Computed values

According to r2SCAN with semicore states, an In atom (bonded to 5 O at 2.07 to 2.28 Å) in amorphous indium zinc oxide with an atomic In:Zn ratio of 5:1 (no defects, quench #7) (remark: such values missed their lab check, which had only other elements; a learned potential made the glass) has a ¹¹⁵In quadrupolar coupling constant C_Q of -276 MHz.

At the r2SCAN level, an In atom (bonded to 6 O; 3.51 Å from the defect) at an O vacancy holding one H (charge +1; as H on metal; the missing O was bonded to 1 Ga and 3 Zn; nearest metals Ga at 1.8 Å, Zn at 2.1 Å, Zn at 2.4 Å, Zn at 2.5 Å and In at 3.2 Å) in amorphous In-Ga-Zn oxide (In:Ga:Zn = 3:2:1) (remark: such values missed their lab check, which had only other elements; a learned potential made the glass) shows a ¹¹⁵In quadrupolar coupling constant C_Q of 182 MHz and an EFG asymmetry parameter η of 0.51.

At the r2SCAN with semicore states level, an In atom (bonded to 6 O at 2.10 to 2.28 Å) in amorphous indium zinc oxide with an atomic In:Zn ratio of 2:1 (no defects, quench #6) (remark: such values missed their lab check, which had only other elements; a learned potential made the glass) shows a ¹¹⁵In quadrupolar coupling constant C_Q of -101 MHz.

At the r2SCAN with semicore states level, an In atom (bonded to 6 O at 2.05 to 2.32 Å) in amorphous indium gallium oxide with an atomic In:Ga ratio of 2:1 (no defects, quench #4) (remark: such values missed their lab check, which had only other elements; a learned potential made the glass) shows a ¹¹⁵In quadrupolar coupling constant C_Q of -209 MHz.

At the LAK on r2SCAN geometries level, an In atom (bonded to 5 O; 3.70 Å from the defect) at an O vacancy (charge +2; the missing O was bonded to 1 In and 2 Ga; nearest metals Ga at 1.7 Å, Ga at 2.2 Å, In at 2.3 Å, Zn at 3.1 Å and In at 3.3 Å) in amorphous multicomponent oxide with In, Ga and Zn cations in a mole ratio of 2:1:1 (remark: such values missed their lab check, which had only other elements; a learned potential made the glass; includes a lasting rearrangement of the glass) shows a ¹¹⁵In quadrupolar coupling constant C_Q of 122 MHz.

According to LAK on r2SCAN geometries, an In atom (bonded to 6 O; 3.94 Å from the defect) at an O vacancy with one H 4.0 Å away (charge -1; as H on metal; the missing O was bonded to 2 In and 2 Zn; the metals nearest to the vacant site are Ga at 1.6 Å, In at 1.6 Å, Zn at 2.1 Å, Ga at 3.2 Å and Zn at 3.4 Å) in amorphous multicomponent oxide with In, Ga and Zn cations in a mole ratio of 3:1:1 (remark: such values missed their lab check, which had only other elements; a learned potential made the glass; it may ionize in a larger cell; metals trap two of the electrons, and in HSE06 such forms are almost never as stable as charge +1) has a ¹¹⁵In quadrupolar coupling constant C_Q of -123 MHz.

At the r2SCAN level, an In atom (with a share of the trapped electrons; neighbours O at 2.15, 2.26, 2.27, 2.31 and 2.49 Å; nearest metal Zn at 2.87 Å; 2.91 Å from the defect) at interstitial H (charge -1; as a hydroxyl; nearest metals Zn at 2.3 Å, Zn at 2.4 Å, In at 2.5 Å, Zn at 2.7 Å and Ga at 2.8 Å) in amorphous multicomponent oxide with In, Ga and Zn cations in a mole ratio of 5:1:3 (remark: such values missed their lab check, which had only other elements; a learned potential made the glass; the structure isn't a minimum in HSE06; it may ionize in a larger cell; metals trap two of the electrons, and in HSE06 such forms are almost never as stable as charge +1; includes a lasting rearrangement of the glass; the sign means little, as η is near 1) shows a ¹¹⁵In quadrupolar coupling constant C_Q of -234 MHz and an EFG asymmetry parameter η of 0.99.

At the r2SCAN level, an In atom (bonded to 5 O and 1 H; to 6 O without the defect; 2.04 Å from the defect) at an O vacancy holding one H (charge -1; as H on metal; the missing O was bonded to 3 In and 1 Zn; nearest metals In at 1.8 Å, In at 2.2 Å, Zn at 2.2 Å, In at 2.3 Å and Zn at 3.7 Å) in amorphous multicomponent oxide with In, Ga and Zn cations in a mole ratio of 2:1:2 (remark: such values missed their lab check, which had only other elements; a learned potential made the glass; it may ionize in a larger cell; metals trap two of the electrons, and in HSE06 such forms are almost never as stable as charge +1) shows a ¹¹⁵In quadrupolar coupling constant C_Q of 103 MHz and an EFG asymmetry parameter η of 0.60.

At the r2SCAN level, an In atom (bonded to 5 O; 3.38 Å from the defect) at interstitial H (charge +1; as a hydroxyl; nearest metals Ga at 2.4 Å, Zn at 2.5 Å, Ga at 3.2 Å, Ga at 3.3 Å and In at 3.4 Å) in amorphous InGaZnO4 (cooled at 270 K/ps) (remark: such values missed their lab check, which had only other elements; a learned potential made the glass) shows a ¹¹⁵In quadrupolar coupling constant C_Q of -97 MHz and an EFG asymmetry parameter η of 0.04.

According to LAK on r2SCAN geometries, an In atom (bonded to 6 O; 3.58 Å from the defect) at interstitial H (charge +1; as a hydroxyl; nearest metals Ga at 2.4 Å, In at 2.6 Å, In at 2.7 Å, In at 3.4 Å and In at 3.6 Å) in amorphous In-Ga oxide (In:Ga = 3:1) (remark: such values missed their lab check, which had only other elements; a learned potential made the glass) has a ¹¹⁵In quadrupolar coupling constant C_Q of 311 MHz.

At the LAK on r2SCAN geometries level, an In atom (bonded to 6 O; 2.81 Å from the defect) at interstitial H (charge -1; as a hydroxyl; nearest metals In at 2.5 Å, In at 2.6 Å, In at 2.7 Å, In at 2.8 Å and In at 2.9 Å) in amorphous In2O3 (remark: such values missed their lab check, which had only other elements; a learned potential made the glass; it may ionize in a larger cell; metals trap two of the electrons, and in HSE06 such forms are almost never as stable as charge +1; includes a lasting rearrangement of the glass) shows a ¹¹⁵In quadrupolar coupling constant C_Q of -154 MHz.

According to LAK on r2SCAN geometries, an In atom (bonded to 6 O; 3.64 Å from the defect) at an O vacancy holding two H (charge +2; as one H on metal and a hydroxyl; the missing O was bonded to 3 In and 1 Ga; nearest metals In at 2.0 Å, In at 2.2 Å, Ga at 2.4 Å, In at 2.8 Å and In at 3.8 Å) in amorphous indium gallium oxide with an atomic In:Ga ratio of 1:1 (remark: such values missed their lab check, which had only other elements; a learned potential made the glass) has a ¹¹⁵In quadrupolar coupling constant C_Q of -296 MHz.

At the r2SCAN level, an In atom (bonded to 6 O and 1 H; to 7 O without the defect; 2.06 Å from the defect) at an O vacancy holding two H (charge 0; as two H on metals; the missing O was bonded to 3 In and 1 Zn; nearest metals In at 2.2 Å, Zn at 2.2 Å, In at 2.3 Å, In at 2.5 Å and Ga at 3.2 Å) in amorphous multicomponent oxide with In, Ga and Zn cations in a mole ratio of 4:1:1 (remark: such values missed their lab check, which had only other elements; a learned potential made the glass; the sign means little, as η is near 1) shows a ¹¹⁵In quadrupolar coupling constant C_Q of -178 MHz and an EFG asymmetry parameter η of 0.97.

At the HSE06 on r2SCAN geometries level, an In atom (with a share of the trapped electrons; neighbours O at 2.03, 2.17 and 2.18 Å; nearest metal Zn at 2.51 Å; 3.35 Å from the defect) at interstitial H (charge -1; as a hydroxyl; nearest metals Zn at 2.5 Å, Zn at 2.6 Å, Zn at 2.7 Å, Zn at 2.7 Å and In at 2.9 Å) in amorphous indium zinc oxide with an atomic In:Zn ratio of 1:3 (remark: such values missed their lab check, which had only other elements; a learned potential made the glass; it may ionize in a larger cell; metals trap two of the electrons, and in HSE06 such forms are almost never as stable as charge +1; includes a lasting rearrangement of the glass) shows a ¹¹⁵In quadrupolar coupling constant C_Q of -402 MHz and an EFG asymmetry parameter η of 0.59.

According to LAK on r2SCAN geometries, an In atom (bonded to 5 O at 2.04 to 2.25 Å) in amorphous indium gallium oxide with an atomic In:Ga ratio of 1:2 (no defects, quench #6) (remark: such values missed their lab check, which had only other elements; a learned potential made the glass) has a ¹¹⁵In quadrupolar coupling constant C_Q of -226 MHz.

At the LAK on r2SCAN geometries level, an In atom (bonded to 6 O at 2.12 to 2.30 Å) (the lower in coupling of 2 such) in amorphous multicomponent oxide with In, Ga and Zn cations in a mole ratio of 2:1:3 (no defects, quench #3) (remark: such values missed their lab check, which had only other elements; a learned potential made the glass) shows a ¹¹⁵In quadrupolar coupling constant C_Q of 166 MHz.

At the LAK on r2SCAN geometries level, an In atom (bonded to 5 O; 3.82 Å from the defect) at interstitial H (charge -1; as H on metal; nearest metals Zn at 1.7 Å, Zn at 1.8 Å, Zn at 1.9 Å, Zn at 2.4 Å and Ga at 3.1 Å) in amorphous In-Ga-Zn oxide (In:Ga:Zn = 1:3:6) (remark: such values missed their lab check, which had only other elements; a learned potential made the glass; usually not the lowest form at this charge; includes a lasting rearrangement of the glass) shows a ¹¹⁵In quadrupolar coupling constant C_Q of -372 MHz.

According to r2SCAN with semicore states, an In atom (bonded to 6 O at 2.15 to 2.39 Å) in amorphous multicomponent oxide with In, Ga and Zn cations in a mole ratio of 5:1:6 (no defects, quench #5) (remark: such values missed their lab check, which had only other elements; a learned potential made the glass) has a ¹¹⁵In quadrupolar coupling constant C_Q of 255 MHz.

At the HSE06 on r2SCAN geometries level, an In atom (bonded to 6 O; 2.79 Å from the defect) at interstitial H (charge -1; as a hydroxyl; nearest metals Zn at 2.5 Å, Zn at 2.7 Å, In at 2.8 Å, In at 2.8 Å and In at 3.0 Å) in amorphous indium zinc oxide with an atomic In:Zn ratio of 1:1 (remark: such values missed their lab check, which had only other elements; a learned potential made the glass; it may ionize in a larger cell; metals trap two of the electrons, and in HSE06 such forms are almost never as stable as charge +1) shows a ¹¹⁵In quadrupolar coupling constant C_Q of 179 MHz.

At the r2SCAN with semicore states level, an In atom (bonded to 6 O at 2.07 to 2.40 Å) in amorphous multicomponent oxide with In, Ga and Zn cations in a mole ratio of 2:3:1 (no defects, quench #4) (remark: such values missed their lab check, which had only other elements; a learned potential made the glass) shows a ¹¹⁵In quadrupolar coupling constant C_Q of 269 MHz.

At the HSE06 on r2SCAN geometries level, an In atom (bonded to 6 O; 3.88 Å from the defect) at an O vacancy holding two H (charge +2; as one H on metal and a hydroxyl; the missing O was bonded to 1 In and 2 Zn; nearest metals Zn at 1.9 Å, Zn at 2.0 Å, In at 2.1 Å, In at 3.3 Å and Ga at 3.4 Å) in amorphous multicomponent oxide with In, Ga and Zn cations in a mole ratio of 3:1:2 (remark: such values missed their lab check, which had only other elements; a learned potential made the glass) shows a ¹¹⁵In quadrupolar coupling constant C_Q of -119 MHz.

At the r2SCAN with semicore states level, an In atom (bonded to 6 O at 2.09 to 2.31 Å) (the lower in coupling of 2 such) in amorphous multicomponent oxide with In, Ga and Zn cations in a mole ratio of 10:1:1 (no defects, quench #5) (remark: such values missed their lab check, which had only other elements; a learned potential made the glass) shows a ¹¹⁵In quadrupolar coupling constant C_Q of -179 MHz.

According to r2SCAN with semicore states, an In atom (bonded to 5 O at 2.09 to 2.22 Å) in amorphous In-Zn oxide (In:Zn = 1:5) (defect-free, quenched sample 3) (remark: such values missed their lab check, which had only other elements; a learned potential made the glass) has a ¹¹⁵In quadrupolar coupling constant C_Q of 165 MHz.

According to HSE06 on r2SCAN geometries, an In atom (bonded to 6 O; 2.79 Å from the defect) at an O vacancy holding two H (charge +2; as one H on metal and a hydroxyl; the missing O was bonded to 2 Ga and 1 Zn; nearest metals Ga at 1.6 Å, Zn at 2.7 Å, Ga at 2.8 Å, Ga at 2.8 Å and Ga at 3.1 Å) in amorphous In-Ga-Zn oxide (In:Ga:Zn = 1:2:1) (remark: such values missed their lab check, which had only other elements; a learned potential made the glass) has a ¹¹⁵In quadrupolar coupling constant C_Q of -214 MHz.